| formula | space group | method | bulk modulus K [GPa] |
|---|---|---|---|
| In₃Sc₂ | Fdd2 | r²SCAN | 70 |
| ordered Ba₀.₅Sr₀.₅Mg₂ | F-43m | r²SCAN | 25 |
| Ga₂ZnPdIr₂Zr₃ | Amm2 | r²SCAN | 163 |
| CuPt₃Ca₃ | Cmcm | r²SCAN | 81 |
| Pt₅PdSc₄ | C2/m | r²SCAN | 146 |
| AuPd₉Cr₂ | P4/mmm | r²SCAN | 171 |
| InCu₃ | P6₃/mmc | r²SCAN | 124 |
| Cu4ZrS4 | I-42m | r²SCAN | 80 |
| NiRb₂As₂ | Cmcm | r2SCAN+rVV10 | 25 |
| Bi₂La₂Ba₂P | I4/mmm | r2SCAN+rVV10 | 39 |
| W₃Eu₂O₁₂ | C2/c | r²SCAN | 71 |
| Sr2PdPtGa4 | Amm2 | r²SCAN | 61 |
| AuAgBaGe₂ | I-4m2 | r²SCAN | 69 |
| In₂Ag₃SbSe₆ | P-3m1 | r²SCAN | 63 |
| Ir₆WMg₅ | Immm | r²SCAN | 179 |
| BaTl₂Te₂ | R-3m | r2SCAN+rVV10 | 25 |
| orthorhombic perovskite PbBaO₃ | - | r²SCAN | 117 |
| Ti₂Y₂GeSi | P4mm | r²SCAN | 92 |
| MnFe3(PO4)4 | Pm | r2SCAN+U | 60 |
| CePdSn | P-62m | r²SCAN | 89 |
| Au₂SrF₈ | I422 | r²SCAN | 32 |
| HoCo3Cu2 | P6/mmm | r²SCAN | 131 |
| WO(PO4) | P212121 | r2SCAN+U | 64 |
| Bi₄Pd₄Hf₃ | I-42m | r²SCAN | 103 |